Calculated properties

LAK on r2SCAN geometries predicts that an O atom (bonded to 2 In and 2 Zn; 2.23 Å from the defect) at an O vacancy (charge +2; the missing O was bonded to 2 In and 2 Zn; nearest metals In at 2.0 Å, Zn at 2.5 Å, In at 2.6 Å, Zn at 3.1 Å and Zn at 3.3 Å) in a-InGaZnO₄ at a low density of 5.53 g/cm³ (remark: such values missed their lab check; a learned potential made the glass; includes a lasting rearrangement of the glass) has a C_Q(¹⁷O) of -2.30 MHz.